Computed values

[revPBE] CoNbTe2, two-dimensional crystal: E_vac − EF = 4.29 eV
[DFT-PBE] InPd3, (100)-oriented film, thickness ≈ 8 Å, indexed as {110} in the underlying tetragonal cell: E_vac − EF = 4.46 eV